Simulation summary

crystal & symmetry & case & functional & formation energy per atom [eV atom⁻¹] \\
\hline
NbSn2S6 & C2/m & sheet, 1 layer & r2SCAN+rVV10 & -0.7 \\